DFT results

crystal, symmetry, system, theory, remark, result
AgRh3V2O10, R-3m, -, r2SCAN+rVV10, -, modulus of rigidity 19 GPa; elastic modulus (E) 53 GPa
Ti6Sn2N, Fm-3m, -, r²SCAN, -, modulus of rigidity 39 GPa; elastic modulus (E) 106 GPa
Be2Ga2Al4O11, C2/c, -, r²SCAN, -, volume 8.6 Å³/atom
FNi₂O₁₁Re₃Ru, No. 2, -, r²SCAN, -, formation energy per atom -1.55 eV/atom
scandium tantalum nitride ScTaN, No. 129, -, r²SCAN, -, formation energy per atom -1.37 eV/atom
Ta2NbRu, Fm-3m, -, r²SCAN, -, calculated electronic band gap 0.00 eV
Sr27O26, Fm-3m, -, HSE06, -, calculated fundamental gap including spin–orbit effects 1.13 eV; crystallographic density D_x 4.95 g/cm³; decomposition energy ΔE_d (compound minus competing phases) 18 meV per atom
Al3BC3, Imm2, (112) surface, r²SCAN, perhaps lowered by a distortion, specific surface energy 1.61 J/m2